Calculated properties

GaKSiSeS3 (P1) was studied in PBEsol, where its electron effective mass equals 0.48 m_e.
1T-TaSe2 (P-3m1) (-0.8% uniaxial strain along [11-20]) was studied in rev-vdW-DF2 (remark: without LO-TO splitting), where its ω_max(Γ) equals 261 cm^-1.
Within WC, BeZnPb2As4 (I-42m) is found to have an electronic density of states near the Fermi level (within about 0.2 eV) of 0.079 states/eV per atom.
CuCdGaS3 (Cm) was studied in PBE0, where its computed lowest direct bandgap equals 2.114 eV.
Ga4GeAs2Se (I-42m) was studied in LDA (remark: doubtful: it includes the strain energy of another functional's geometry), where its formation energy per atom equals -0.28 eV/atom.
Within PBEsol, strontium aluminate (P6_322) is found to have an electron effective mass of 0.43 m_e.
Ca2PdIn (Cmmm) was studied in HISS, where its electronic density of states near the Fermi level (within about 0.4 eV) equals 0.378 states/eV per atom.
Within r2SCAN, NbTiHfN3 (I4mm) (at 4.5 GPa) is found to have an atomic volume of 10.6 Å³/atom.